| Compound | Space group | Case | Theory | Remark | Result |
|---|---|---|---|---|---|
| tetragonal Pd₅NiSi₃ | No. 119 | -1% [100] uniaxial strain | DFT-PBEsol | - | density of electronic states g(E) within roughly 0.2 eV on either side of the Fermi level 0.490 states/eV per atom; strain-induced change in total energy 0.906 meV/atom; applied uniaxial stress (σ > 0 for tension) -1.580 GPa |
| hexagonal AlCdY | No. 194 | - | DFT (r2SCAN) | - | heat of formation -0.44 eV/atom |
| rhombohedral ordered Hf₁.₅Zr₁.₅N | No. 155 | at 6 gigapascals | DFT (r2SCAN) | - | lattice parameter along the a axis 5.537 angstrom; c lattice constant 15.45 angstrom; density 10.16 g/cc; mean NN distance 2.219 angstrom; minimum distance from Hf to its nearest neighbors 2.199 angstrom; maximum first-shell bond length around hafnium 2.199 angstrom |
| tetragonal ordered In₀.₆Ga₀.₄P | No. 119 | - | DFT-PBEsol | - | direction-averaged hole mass mh (harmonic mean) 0.151 m_e |
| orthorhombic In₅CuNi₂ | No. 44 | at 4 gigapascals | DFT-PBEsol | - | density of electronic states g(E) within roughly 0.2 eV on either side of the Fermi level 0.428 states/eV per atom |
| monoclinic Ni₃CoHf₂Si₄ | No. 8 | - | rSCAN | - | theoretical bandgap 0.00 eV |
| triclinic C₄H₂₀Al₄Cl₂P₂O₆ | No. 2 | - | r2SCAN+D3(BJ) | doubtful | direction-averaged hole mass mh (harmonic mean) 2.476 m_e |
| double perovskite CoFeLa₂O₆ | No. 148 | - | SOGGA | - | heat of formation -2.41 eV/atom |
| cubic AgTi | No. 221 | - | DFT (r2SCAN) | - | magnetization M 0.59 μB/atom |
| monoclinic nickel germanide | No. 12 | - | DFT (r2SCAN) | - | density of electronic states g(E) within roughly 0.2 eV on either side of the Fermi level 0.364 states/eV per atom |
| monoclinic PtZrS₄ | No. 10 | - | DFT (LDA) | - | theoretical bandgap 0.64 eV |
| hexagonal Ni₅Mn | No. 189 | -2.25% isotropic strain within the (0001) plane | DFT-PBEsol | - | out-of-plane strain normal to (0001) 1.347 % |